Computed values

When Pt₂Ni₃Cu (space group P4/mmm) is calculated with HSE06, the calculated energy band gap is 0.00 eV.
We ran HSE06 on MgMn₄ZnSe₆ (space group Amm2) and found that its calculated energy band gap is 1.23 eV.
When the (010) surface of IrCoNiAl3 (space group Amm2) (6.2 Å film) is calculated with PBEsol, the calculated energy band gap is 0.00 eV.
We ran HSE06 on the (11-20) surface of NaYSSe (space group R3m) (6.0 Å film) and found that its calculated energy band gap is 2.48 eV.
When a (100)-oriented surface of CaMgSi₂P₄ (space group I4̄) (9.5 Å thick) is calculated with TASK, the calculated energy band gap is 1.12 eV.
We ran PBEsol+U on Cs₂UI₆ (space group Fm3̄m) (remark: doubtful) and found that its calculated energy band gap is 0.00 eV.
We ran HSE12 on the (110) surface of Ti2NbCN2 (space group I4/mmm) (8.6 Å film) and found that its calculated energy band gap is 0.00 eV.
When a (101)-oriented surface of Sc₅IrPt₄ (space group P4/mmm) (12.8 Å thick) is calculated with HSE06, the calculated energy band gap is 0.00 eV.
When the (010) surface of Ni4GeSi3 (space group Pmn21) (10.4 Å film) is calculated with r2SCAN, the calculated energy band gap is 0.00 eV.
We ran HSE06 on a (110)-oriented surface of MgRuGa (space group I4mm) (13.5 Å thick) and found that its calculated energy band gap is 0.00 eV.
When a (010)-oriented surface of ScHf₅C₆ (space group C2/m) (4.9 Å thick) is calculated with HSE06, the calculated energy band gap is 0.00 eV.
We ran HSEsol+SOC on AuAsO₄ (space group I4̄) and found that its calculated energy band gap is 3.73 eV.